Relaxed structures from a DFT study of an ordered monolayer of the thiol C6HF5S (R-SH → RS* + H*, R = pentafluorophenyl, H* on a surface anion) on bare AlN(10-10)

They can include metastable forms, forms that only their symmetry keeps from distorting, and reference structures, such as a clean host or a free molecule. Many lattices were held, and may come from another functional. Learned potentials proposed many of the starting structures, and made any amorphous part.

A slab (24 Al, 12 C, 10 F, 2 H, 24 N and 2 S atoms), relaxed in rev-vdW-DF2 with the first 24 atoms held:
74
Lattice="-7.8182 1.4622 0 -0.3952 -5.8486 0 0 0 36" pbc="T T F"
N -2.651 -4.917 1
N -7.731 -1.993 1
N -4.993 -0.531 1
Al -6.907 -3.536 1.201
Al -4.17 -2.074 1.201
Al -1.432 -0.612 1.201
Al -1.557 -3.671 1.763
N -5.19 -3.458 1.84
N -2.452 -1.996 1.84
Al -6.638 -0.746 1.763
Al -3.9 0.716 1.763
N -7.532 0.928 1.84
N -1.293 -4.165 3.64
N -6.374 -1.241 3.64
N -3.636 0.221 3.64
Al -0.405 -5.829 3.68
Al -5.485 -2.905 3.68
Al -2.747 -1.443 3.68
Al -2.936 -4.384 4.512
N -6.57 -4.168 4.535
Al -0.198 -2.921 4.512
N -3.832 -2.706 4.535
N -1.094 -1.244 4.535
Al -5.279 0.003 4.512
N -2.661 -4.9 6.319
Al -6.845 -3.641 6.344
Al -4.119 -2.177 6.339
N -7.736 -1.963 6.343
Al -1.37 -0.729 6.347
N -5.017 -0.504 6.343
Al -4.297 -5.108 7.223
Al -1.579 -3.646 7.219
N -2.482 -1.981 7.219
N -7.528 0.957 7.231
N -5.203 -3.422 7.268
Al -6.654 -0.721 7.267
Al -0.447 -5.835 9.029
N -1.298 -4.153 9.009
Al -2.703 -1.462 9.037
N -3.626 0.203 9.006
Al -5.474 -2.901 9.069
N -6.375 -1.238 9.157
N -6.578 -4.177 9.897
N -3.792 -2.785 9.935
Al -0.323 -2.795 9.93
N -1.121 -1.179 9.863
Al -5.251 0.059 9.919
Al -2.882 -4.474 10.005
H -6.786 -3.884 10.865
H -3.912 -2.434 10.9
S -0.955 -4.061 11.797
S -3.904 -0.024 11.812
F -5.62 -3.224 12.733
F -7.564 0.063 12.896
C -1.014 -3.357 13.406
C -4.483 0.453 13.405
C -5.37 -4.128 13.72
C -0.413 -2.159 13.8
F -2.157 -5.309 14.083
F -3.692 -1.628 14.249
C -1.624 -4.109 14.414
C -4.25 -0.414 14.479
C -5.607 -3.741 15.033
C -0.447 -1.739 15.127
F -6.153 -2.534 15.302
F -7.669 0.878 15.501
C -1.676 -3.708 15.742
C -4.467 -0.046 15.801
C -5.342 -4.618 16.083
C -1.084 -2.502 16.103
F -2.272 -4.483 16.673
F -4.18 -0.901 16.803
F -5.59 -4.246 17.348
F -1.105 -2.082 17.379

A slab (24 Al, 12 C, 10 F, 2 H, 24 N and 2 S atoms), relaxed in rev-vdW-DF2 with the first 24 atoms held:
74
Lattice="-7.8182 1.4622 0 -0.3952 -5.8486 0 0 0 36" pbc="T T F"
N -2.651 -4.917 1
N -7.731 -1.993 1
N -4.993 -0.531 1
Al -6.907 -3.536 1.201
Al -4.17 -2.074 1.201
Al -1.432 -0.612 1.201
Al -1.557 -3.671 1.763
N -5.19 -3.458 1.84
N -2.452 -1.996 1.84
Al -6.638 -0.746 1.763
Al -3.9 0.716 1.763
N -7.532 0.928 1.84
N -1.293 -4.165 3.64
N -6.374 -1.241 3.64
N -3.636 0.221 3.64
Al -0.405 -5.829 3.68
Al -5.485 -2.905 3.68
Al -2.747 -1.443 3.68
Al -2.936 -4.384 4.512
N -6.57 -4.168 4.535
Al -0.198 -2.921 4.512
N -3.832 -2.706 4.535
N -1.094 -1.244 4.535
Al -5.279 0.003 4.512
N -2.676 -4.892 6.342
Al -6.845 -3.654 6.347
Al -4.108 -2.179 6.344
N -7.741 -1.976 6.32
Al -1.381 -0.715 6.339
N -4.999 -0.501 6.346
Al -1.562 -3.645 7.218
N -5.187 -3.427 7.234
Al -6.66 -0.724 7.224
N -7.562 0.941 7.218
Al -4.313 -5.106 7.269
N -2.466 -1.959 7.268
Al -8.179 -4.386 9.035
N -1.287 -4.186 8.997
Al -5.529 -2.911 9.035
N -6.382 -1.229 9.02
Al -2.739 -1.437 9.068
N -3.637 0.226 9.159
Al -2.907 -4.326 9.919
N -6.598 -4.104 9.866
N -3.839 -2.713 9.9
N -1.056 -1.32 9.933
Al -5.402 0.128 9.94
Al -7.976 -1.551 9.997
H -4.043 -2.417 10.869
H -1.175 -0.972 10.899
S -1.515 -4.365 11.796
S -5.971 -1.109 11.839
F -2.788 -1.692 12.727
F -5.074 -4.28 12.8
C -2.045 -3.863 13.399
C -5.996 -0.328 13.413
C -2.519 -2.588 13.716
C -5.364 0.873 13.744
F -7.196 -2.206 14.198
F -0.851 -0.092 14.238
C -1.796 -4.725 14.473
C -6.622 -1.008 14.462
C -5.78 -4.485 15.047
C -2.721 -2.19 15.031
F -3.269 -0.985 15.306
F -5.158 -3.327 15.359
C -1.976 -4.345 15.797
C -6.662 -0.537 15.766
C -2.435 -3.062 16.08
C -6.044 0.675 16.062
F -7.282 -1.242 16.735
F -1.667 -5.195 16.796
F -6.467 -4.672 17.309
F -2.642 -2.678 17.349

A slab (24 Al, 12 C, 10 F, 2 H, 24 N and 2 S atoms), relaxed in rev-vdW-DF2 with the first 24 atoms held:
74
Lattice="8.2133 4.3864 0 -2.3426 4.3864 0 0 0 36" pbc="T T F"
N 0.482 2.393 1
N 3.22 3.856 1
N 5.958 5.318 1
Al 1.306 0.851 1.201
Al 4.044 2.313 1.201
Al 6.782 3.775 1.201
Al -1.162 2.178 1.763
Al 1.576 3.64 1.763
N -2.057 3.853 1.84
Al 4.313 5.102 1.763
N 0.681 5.315 1.84
N 3.419 6.777 1.84
N -0.898 1.683 3.64
N 1.839 3.146 3.64
N 4.577 4.608 3.64
Al -0.01 0.019 3.68
Al 2.728 1.481 3.68
Al 5.466 2.944 3.68
Al 0.197 2.927 4.512
Al 2.935 4.389 4.512
N -0.699 4.605 4.535
Al 5.672 5.851 4.512
N 2.039 6.067 4.535
N 4.776 7.529 4.535
Al 1.36 0.742 6.345
Al 4.099 2.206 6.332
N 3.194 3.871 6.324
N 5.958 5.347 6.338
N 0.466 2.42 6.356
Al 6.846 3.663 6.351
Al 1.566 3.665 7.245
N -2.06 3.892 7.248
Al 4.296 5.127 7.198
N 0.671 5.342 7.249
N 3.391 6.79 7.212
Al 7.033 6.592 7.276
Al 2.73 1.49 9.023
N 4.566 4.572 8.969
Al 3.179 7.325 9.035
N -0.897 1.681 9.137
N 1.847 3.151 9.091
Al 8.152 4.361 9.077
N 4.782 7.484 9.847
Al 2.968 4.406 9.94
N -0.696 4.616 9.878
Al 5.579 5.881 9.889
N 2.043 6.031 9.902
Al 0.184 2.962 9.992
H -0.874 4.923 10.846
H 1.954 6.381 10.87
S 4.57 4.367 11.684
S 1.033 2.713 12.135
F -1.92 3.779 12.211
C -1.247 3.828 13.389
C 4.419 4.286 13.434
F 1.819 6.299 13.361
C 0.05 3.317 13.475
F 4.674 6.625 13.652
C 4.337 3.051 14.081
C 4.584 5.412 14.241
F 7.389 4.861 14.326
C -1.924 4.351 14.484
C 0.587 3.291 14.771
F 1.805 2.736 14.974
C 4.423 2.943 15.464
C 4.704 5.327 15.622
C -1.344 4.336 15.746
C -0.075 3.783 15.89
F 1.93 6.128 16.066
C 4.618 4.082 16.242
F 4.894 6.439 16.367
F 0.339 0.463 16.801
F 0.512 3.73 17.1
F 4.695 3.983 17.578

A slab (32 Al, 12 C, 10 F, 2 H, 32 N and 2 S atoms), relaxed in rev-vdW-DF2 with the first 32 atoms held:
90
Lattice="10.9511 5.8486 0 -2.3426 4.3864 0 0 0 36" pbc="T T F"
N 0.482 2.393 1
N 3.22 3.856 1
N 5.958 5.318 1
N 8.695 6.78 1
Al 1.306 0.851 1.201
Al 4.044 2.313 1.201
Al 6.781 3.775 1.201
Al 9.519 5.237 1.201
Al -1.162 2.178 1.763
Al 1.576 3.64 1.763
N -2.057 3.853 1.84
Al 4.313 5.102 1.763
N 0.681 5.315 1.84
Al 7.051 6.564 1.763
N 3.419 6.777 1.84
N 6.157 8.239 1.84
N -0.898 1.683 3.64
N 1.839 3.146 3.64
N 4.577 4.608 3.64
N 7.315 6.07 3.64
Al -0.01 0.019 3.68
Al 2.728 1.481 3.68
Al 5.466 2.944 3.68
Al 8.204 4.406 3.68
Al 0.197 2.927 4.512
Al 2.935 4.389 4.512
N -0.699 4.605 4.535
Al 5.672 5.851 4.512
N 2.039 6.067 4.535
Al 8.41 7.314 4.512
N 4.776 7.529 4.535
N 7.514 8.991 4.535
Al 1.362 0.742 6.341
N 0.467 2.415 6.329
Al 6.838 3.666 6.341
N 3.209 3.881 6.344
N 5.943 5.339 6.329
N 8.685 6.805 6.344
Al 4.107 2.199 6.353
Al 9.582 5.123 6.353
Al -1.167 2.208 7.237
Al 1.551 3.664 7.224
N -2.059 3.886 7.246
Al 4.308 5.132 7.237
N 0.655 5.336 7.233
Al 7.027 6.588 7.224
N 3.417 6.81 7.246
N 6.13 8.261 7.233
N 1.828 3.131 9.042
N 7.303 6.055 9.042
Al 2.773 1.489 9.054
N -0.88 1.678 9.075
Al 8.248 4.413 9.055
N 4.596 4.602 9.075
Al 3.093 7.287 9.073
Al 8.569 10.212 9.073
Al 2.878 4.477 9.782
Al 8.353 7.402 9.783
N -0.681 4.581 9.905
N 2.035 6.055 9.874
N 4.795 7.505 9.905
N 7.511 8.979 9.874
Al 0.207 2.923 9.961
Al 5.683 5.847 9.961
H -0.805 4.899 10.881
H 4.671 7.823 10.881
F 2.892 4.028 11.705
F 8.365 6.954 11.706
S 0.496 2.239 12.184
S 5.973 5.159 12.183
C 1.956 4.554 12.631
F 3.154 6.611 12.629
C 7.429 7.477 12.632
F 8.622 9.536 12.633
C 0.913 3.722 13.027
C 6.387 6.642 13.028
C 2.201 5.817 13.139
C 7.671 8.74 13.141
C 0.199 4.169 14.154
C 1.414 6.26 14.199
C 5.672 7.086 14.156
C 6.883 9.179 14.204
F 3.946 3.105 14.713
F -0.75 3.389 14.712
C 0.433 5.419 14.725
F 9.414 6.023 14.721
F 4.724 6.304 14.712
C 5.904 8.335 14.728
F 2.026 1.456 15.761
F 7.497 4.37 15.765

A slab (32 Al, 12 C, 10 F, 2 H, 32 N and 2 S atoms), relaxed in rev-vdW-DF2 with the first 32 atoms held:
90
Lattice="-7.8182 1.4622 0 -3.1329 -7.3107 0 0 0 36" pbc="T T F"
N -5.389 -6.379 1
N -2.651 -4.917 1
N -7.731 -1.993 1
N -4.993 -0.531 1
Al -9.645 -4.998 1.201
Al -6.907 -3.536 1.201
Al -4.17 -2.074 1.201
Al -1.432 -0.611 1.201
Al -4.295 -5.133 1.763
N -7.927 -4.92 1.84
N -5.19 -3.458 1.84
Al -9.375 -2.209 1.763
N -2.452 -1.996 1.84
Al -6.638 -0.746 1.763
Al -3.9 0.716 1.763
N -7.532 0.928 1.84
N -4.031 -5.627 3.64
N -9.112 -2.703 3.64
N -6.374 -1.241 3.64
N -3.636 0.221 3.64
Al -3.142 -7.291 3.68
Al -8.223 -4.367 3.68
Al -5.485 -2.905 3.68
Al -2.747 -1.443 3.68
Al -5.674 -5.846 4.512
N -9.308 -5.63 4.535
Al -2.936 -4.384 4.512
N -6.57 -4.168 4.535
N -3.832 -2.706 4.535
Al -8.016 -1.459 4.512
N -1.094 -1.244 4.535
Al -5.279 0.003 4.512
N -5.399 -6.355 6.329
N -2.666 -4.895 6.344
Al -6.849 -3.643 6.341
N -7.741 -1.969 6.329
Al -1.373 -0.719 6.34
N -5.009 -0.508 6.344
Al -9.586 -5.114 6.353
Al -4.11 -2.19 6.353
Al -7.04 -6.562 7.224
Al -4.318 -5.112 7.237
N -7.931 -4.887 7.233
Al -1.564 -3.637 7.224
N -5.216 -3.438 7.246
N -2.456 -1.962 7.233
Al -6.66 -0.725 7.237
N -7.559 0.948 7.246
N -9.094 -2.702 9.042
N -3.618 0.223 9.042
Al -10.909 -5.828 9.073
N -4.037 -5.646 9.075
Al -8.255 -4.4 9.054
Al -5.434 -2.904 9.073
Al -2.779 -1.476 9.054
N -6.38 -1.259 9.075
Al -2.978 -4.287 9.783
Al -5.321 0.099 9.783
N -9.296 -5.634 9.875
N -6.561 -4.197 9.905
N -3.821 -2.71 9.875
N -1.086 -1.273 9.905
Al -5.677 -5.857 9.961
Al -8.019 -1.47 9.96
H -6.756 -3.917 10.881
H -1.281 -0.992 10.881
F -2.617 -4.544 11.708
F -4.96 -0.16 11.708
S -5.268 -6.48 12.183
S -7.609 -2.094 12.182
C -2.527 -3.473 12.632
F -4.901 -3.316 12.636
C -4.872 0.911 12.631
F -7.247 1.068 12.633
C -6.732 -5.999 13.027
C -9.071 -1.612 13.027
C -9.189 -5.895 13.14
C -3.71 -2.969 13.142
C -6.702 -5.156 14.152
C -9.114 -4.993 14.199
C -1.222 -2.233 14.154
C -3.634 -2.067 14.203
F -5.524 -4.803 14.707
C -7.868 -4.649 14.723
F -10.241 -4.463 14.716
C -2.387 -1.726 14.726
F -4.759 -1.536 14.719
F -7.861 -0.42 14.708
F -7.798 -3.787 15.755
F -2.315 -0.866 15.76

A slab (32 Al, 12 C, 10 F, 2 H, 32 N and 2 S atoms), relaxed in rev-vdW-DF2 with the first 32 atoms held:
90
Lattice="5.4756 2.9243 0 -4.6853 8.7729 0 0 0 36" pbc="T T F"
N 0.482 2.393 1
N 3.22 3.856 1
N -1.861 6.78 1
N 0.877 8.242 1
Al 1.306 0.851 1.201
Al 4.044 2.313 1.201
Al -1.037 5.237 1.201
Al 1.701 6.699 1.201
Al -1.162 2.178 1.763
Al 1.576 3.64 1.763
N -2.057 3.853 1.84
N 0.681 5.315 1.84
Al -3.505 6.564 1.763
Al -0.767 8.026 1.763
N -4.399 8.239 1.84
N -1.662 9.701 1.84
N -0.898 1.683 3.64
N 1.839 3.146 3.64
N -3.241 6.07 3.64
N -0.503 7.532 3.64
Al -0.01 0.019 3.68
Al 2.728 1.481 3.68
Al -2.352 4.406 3.68
Al 0.386 5.868 3.68
Al 0.197 2.927 4.512
Al 2.935 4.389 4.512
N -0.699 4.605 4.535
N 2.039 6.067 4.535
Al -2.146 7.314 4.512
Al 0.592 8.776 4.512
N -3.042 8.991 4.535
N -0.304 10.453 4.535
Al 1.354 0.743 6.34
N 0.451 2.414 6.333
N 3.229 3.883 6.342
Al -0.984 5.117 6.349
Al 1.766 6.598 6.34
N -1.889 6.789 6.335
N 0.879 8.28 6.333
Al 4.116 2.201 6.356
Al 1.563 3.664 7.189
N 0.681 5.338 7.203
Al -0.784 8.056 7.18
N -1.688 9.717 7.211
Al -1.173 2.206 7.28
Al -3.52 6.593 7.279
N 3.391 6.802 7.269
N -4.4 8.282 7.274
N -0.481 7.525 8.946
Al 2.764 1.478 9.021
N 1.833 3.123 8.966
Al 0.367 5.841 9.001
Al 5.444 2.908 9.112
Al -2.313 4.412 9.101
N -0.875 1.7 9.176
N 2.225 8.993 9.165
Al 0.196 3.105 9.882
Al 2.901 4.318 9.949
N -0.698 4.666 9.902
N 2.045 6.015 9.885
Al -2.048 7.31 9.919
N -3 8.947 9.939
Al 0.471 8.853 9.903
N -0.342 10.466 9.878
H 1.804 6.309 10.843
H -3.114 9.27 10.913
S 2.023 3.238 11.889
S -0.336 7.587 11.854
F 3.649 5.719 12.24
F 1.366 10.033 12.161
C -0.536 8.881 13.038
C 0.303 9.999 13.019
C 1.782 4.499 13.096
C 2.606 5.631 13.119
F 0.081 0.502 13.714
F -2.331 4.89 13.893
C 0.117 11.088 13.858
C 2.402 6.693 13.991
C -1.505 8.845 14.046
C 0.806 4.422 14.096
F 0.046 3.31 14.202
F -2.281 7.746 14.188
C 3.799 2.269 14.826
C 1.391 6.604 14.947
C -1.686 9.905 14.934
C 0.607 5.452 15.014
F 3.601 3.32 15.645
F 1.17 7.627 15.795
F -2.634 9.842 15.889
F -0.339 5.345 15.966

A slab (40 Al, 12 C, 10 F, 2 H, 40 N and 2 S atoms), relaxed in rev-vdW-DF2 with the first 40 atoms held:
106
Lattice="-1.9475 10.235 0 -7.8182 1.4622 0 0 0 36" pbc="T T F"
N -2.256 0.931 1
N -7.336 3.856 1
N -4.598 5.318 1
N -1.861 6.78 1
N -6.941 9.704 1
Al -6.512 2.313 1.201
Al -3.774 3.775 1.201
Al -1.037 5.237 1.201
Al -6.117 8.161 1.201
Al -3.379 9.623 1.201
Al -1.162 2.178 1.763
N -4.794 2.39 1.84
N -2.057 3.852 1.84
Al -6.243 5.102 1.763
Al -3.505 6.564 1.763
N -7.137 6.777 1.84
N -4.399 8.239 1.84
Al -8.585 9.489 1.763
Al -5.847 10.951 1.763
N -9.48 11.163 1.84
N -0.898 1.683 3.64
N -5.979 4.608 3.64
N -3.241 6.07 3.64
N -8.321 8.994 3.64
N -5.583 10.456 3.64
Al -0.01 0.019 3.68
Al -5.09 2.944 3.68
Al -2.352 4.406 3.68
Al -7.433 7.33 3.68
Al -4.695 8.792 3.68
Al -2.541 1.465 4.512
N -6.175 1.681 4.535
N -3.437 3.143 4.535
Al -7.621 4.389 4.512
Al -4.884 5.851 4.512
N -8.517 6.067 4.535
Al -2.146 7.314 4.512
N -5.78 7.529 4.535
N -3.042 8.991 4.535
Al -7.226 10.238 4.512
N -2.269 0.949 6.325
Al -3.72 3.669 6.34
N -7.348 3.872 6.339
N -4.611 5.347 6.332
N -1.871 6.799 6.333
Al -3.317 9.512 6.343
N -6.958 9.732 6.346
Al -6.449 2.189 6.355
Al -0.976 5.122 6.352
Al -6.057 8.053 6.353
Al -3.908 0.746 7.229
Al -1.187 2.193 7.213
N -4.797 2.424 7.243
N -2.083 3.865 7.236
Al -6.262 5.145 7.209
Al -3.514 6.602 7.222
N -7.155 6.813 7.236
N -4.403 8.278 7.24
N -9.501 11.176 7.248
Al -8.604 9.499 7.25
N -0.897 1.644 9.039
N -3.244 6.059 9.033
Al -7.77 1.454 9.079
Al -5.117 2.9 9.066
Al -2.311 4.416 9.052
N -5.962 4.591 9.053
Al -7.416 7.316 9.117
Al -4.723 8.762 9.066
N -8.337 8.984 9.093
N -5.563 10.466 9.054
Al -7.687 4.486 9.711
Al -4.948 5.979 9.755
Al -7.263 10.319 9.81
Al -2.527 1.473 9.936
N -6.16 1.671 9.898
N -3.427 3.132 9.905
N -8.511 6.045 9.863
N -5.78 7.547 9.894
N -3.027 8.943 9.922
Al -2.151 7.254 9.998
H -3.541 3.44 10.883
H -3.221 9.233 10.895
F -4.72 5.449 11.668
F -6.809 10.126 11.801
S -2.043 1.021 12.146
S -1.936 6.502 12.184
C -4.791 1.057 12.596
C -4.669 6.492 12.64
F -9.11 11.282 12.667
F -7.021 6.211 12.823
C -3.54 1.617 12.851
C -5.993 1.578 13.046
C -3.428 7.032 12.966
C -5.886 6.82 13.211
C -3.547 2.737 13.702
C -5.961 2.696 13.88
F -2.389 3.345 14.026
C -3.474 7.935 14.045
C -4.731 3.262 14.218
C -5.891 7.792 14.209
F -7.103 3.229 14.347
C -4.676 8.337 14.628
F -2.335 8.43 14.568
F -7.045 8.185 14.78
F -4.699 4.337 15.033
F -4.673 9.259 15.613

A slab (40 Al, 12 C, 10 F, 2 H, 40 N and 2 S atoms), relaxed in rev-vdW-DF2 with the first 40 atoms held:
106
Lattice="-1.9475 10.235 0 -7.8182 1.4622 0 0 0 36" pbc="T T F"
N -2.256 0.931 1
N -7.336 3.856 1
N -4.598 5.318 1
N -1.861 6.78 1
N -6.941 9.704 1
Al -6.512 2.313 1.201
Al -3.774 3.775 1.201
Al -1.037 5.237 1.201
Al -6.117 8.161 1.201
Al -3.379 9.623 1.201
Al -1.162 2.178 1.763
N -4.794 2.39 1.84
N -2.057 3.852 1.84
Al -6.243 5.102 1.763
Al -3.505 6.564 1.763
N -7.137 6.777 1.84
N -4.399 8.239 1.84
Al -8.585 9.489 1.763
Al -5.847 10.951 1.763
N -9.48 11.163 1.84
N -0.898 1.683 3.64
N -5.979 4.608 3.64
N -3.241 6.07 3.64
N -8.321 8.994 3.64
N -5.583 10.456 3.64
Al -0.01 0.019 3.68
Al -5.09 2.944 3.68
Al -2.352 4.406 3.68
Al -7.433 7.33 3.68
Al -4.695 8.792 3.68
Al -2.541 1.465 4.512
N -6.175 1.681 4.535
N -3.437 3.143 4.535
Al -7.621 4.389 4.512
Al -4.884 5.851 4.512
N -8.517 6.067 4.535
Al -2.146 7.314 4.512
N -5.78 7.529 4.535
N -3.042 8.991 4.535
Al -7.226 10.238 4.512
N -2.267 0.95 6.327
Al -3.722 3.666 6.339
N -7.336 3.878 6.347
N -4.62 5.34 6.322
Al -8.791 6.583 6.349
N -1.866 6.801 6.324
Al -3.318 9.515 6.343
Al -6.447 2.193 6.359
Al -6.063 8.052 6.356
N -6.961 9.734 6.354
Al -3.907 0.752 7.233
Al -1.173 2.19 7.214
N -2.075 3.853 7.217
Al -6.25 5.15 7.245
Al -3.526 6.601 7.182
N -7.16 6.814 7.248
N -4.405 8.279 7.232
N -4.8 2.429 7.254
Al -8.608 9.499 7.252
N -9.503 11.177 7.257
N -3.244 6.041 8.942
N -0.88 1.661 9.048
Al -2.317 4.405 9.014
Al -7.763 1.465 9.088
Al -5.127 2.914 9.085
N -5.953 4.618 9.107
Al -7.414 7.306 9.133
Al -4.736 8.752 9.058
N -8.351 8.978 9.126
N -5.555 10.463 9.053
Al -7.688 4.516 9.754
Al -7.251 10.317 9.816
Al -2.52 1.479 9.929
N -6.154 1.662 9.912
N -3.425 3.129 9.892
Al -4.878 5.98 9.889
N -8.551 6.071 9.893
Al -2.219 7.241 9.896
N -5.78 7.541 9.895
N -3.027 8.938 9.926
H -3.537 3.457 10.865
H -3.239 9.221 10.897
F -6.743 10.089 11.789
S -3.487 5.968 11.885
S -1.981 1.038 12.125
F -6.386 5.398 12.192
C -4.723 1.008 12.608
C -3.484 1.595 12.849
F -9.025 11.1 12.776
C -5.982 6.484 12.923
C -4.626 6.83 12.925
C -5.929 1.477 13.099
F -8.241 6.835 13.584
C -6.942 7.181 13.643
C -3.51 2.706 13.711
C -4.254 7.876 13.772
C -5.92 2.599 13.926
F -2.952 8.209 13.888
F -2.362 3.329 14.034
C -4.701 3.203 14.237
F -7.069 3.097 14.414
C -6.542 8.262 14.43
C -5.192 8.6 14.506
F -4.687 4.284 15.043
F -7.459 8.974 15.119
F -4.801 9.629 15.288

A slab (40 Al, 12 C, 10 F, 2 H, 40 N and 2 S atoms), relaxed in rev-vdW-DF2 with the first 40 atoms held:
106
Lattice="-13.2937 -1.4621 0 -0.3952 -5.8486 0 0 0 36" pbc="T T F"
N -5.389 -6.379 1
N -13.207 -4.917 1
N -2.651 -4.917 1
N -10.469 -3.455 1
N -7.731 -1.993 1
Al -12.383 -6.46 1.201
Al -9.645 -4.998 1.201
Al -6.907 -3.536 1.201
Al -4.17 -2.074 1.201
Al -1.432 -0.612 1.201
N -10.665 -6.383 1.84
Al -4.295 -5.133 1.763
N -7.927 -4.92 1.84
Al -12.113 -3.671 1.763
Al -1.557 -3.671 1.763
N -5.19 -3.458 1.84
Al -9.376 -2.209 1.763
N -13.008 -1.996 1.84
N -2.452 -1.996 1.84
Al -6.638 -0.747 1.763
N -4.031 -5.627 3.64
N -11.849 -4.165 3.64
N -1.293 -4.165 3.64
N -9.112 -2.703 3.64
N -6.374 -1.241 3.64
Al -10.961 -5.829 3.68
Al -0.405 -5.829 3.68
Al -8.223 -4.367 3.68
Al -5.485 -2.905 3.68
Al -2.747 -1.443 3.68
N -12.045 -7.092 4.535
Al -5.674 -5.846 4.512
N -9.308 -5.63 4.535
Al -2.936 -4.384 4.512
N -6.57 -4.168 4.535
Al -10.754 -2.921 4.512
Al -0.198 -2.921 4.512
N -3.832 -2.706 4.535
Al -8.017 -1.459 4.512
N -1.094 -1.244 4.535
N -5.395 -6.353 6.344
N -13.22 -4.899 6.315
N -2.677 -4.9 6.322
Al -6.844 -3.644 6.346
N -10.483 -3.432 6.347
Al -4.11 -2.186 6.341
N -7.735 -1.966 6.342
Al -12.325 -6.578 6.356
Al -9.589 -5.107 6.354
Al -1.37 -0.726 6.35
Al -7.038 -6.555 7.221
N -10.679 -6.34 7.244
N -7.926 -4.884 7.246
Al -12.149 -3.66 7.238
Al -1.574 -3.645 7.192
Al -9.404 -2.16 7.211
N -13.02 -1.987 7.216
N -2.491 -1.968 7.242
Al -4.287 -5.122 7.258
N -5.196 -3.442 7.263
N -1.28 -4.189 8.937
Al -5.463 -2.904 9.04
Al -10.963 -5.85 9.138
N -4.016 -5.622 9.124
Al -8.274 -4.403 9.061
N -11.881 -4.196 9.093
N -9.102 -2.716 9.057
Al -13.284 -1.486 9.077
Al -2.676 -1.442 9.077
N -6.348 -1.238 9.057
Al -10.841 -2.818 9.723
Al -8.075 -1.346 9.754
N -12.046 -7.109 9.882
N -9.301 -5.628 9.913
Al -2.815 -4.39 9.939
N -6.576 -4.157 9.902
Al -0.304 -2.887 9.902
N -3.805 -2.757 9.939
N -1.088 -1.243 9.899
Al -5.68 -5.819 9.954
H -6.723 -3.886 10.885
H -3.967 -2.452 10.913
F -7.684 -1.936 11.7
S -1.21 -4.103 11.832
S -5.451 -6.256 12.201
C -8.183 -6.699 12.606
F -12.588 -3.421 12.591
C -7.069 -5.89 12.814
F -10.062 -1.483 12.835
C -1.513 -2.768 12.943
C -9.448 -6.493 13.129
C -0.497 -1.844 13.218
F -3.728 -3.483 13.403
C -7.325 -4.768 13.623
C -2.716 -2.61 13.632
C -9.655 -5.371 13.93
F -6.339 -3.888 13.89
C -0.665 -0.81 14.131
C -8.584 -4.507 14.164
F -13.347 -7.262 14.393
F -10.865 -5.12 14.452
C -2.917 -1.574 14.541
C -1.889 -0.666 14.786
F -8.769 -3.412 14.93
F -4.099 -1.444 15.181
F -2.468 -5.497 15.653
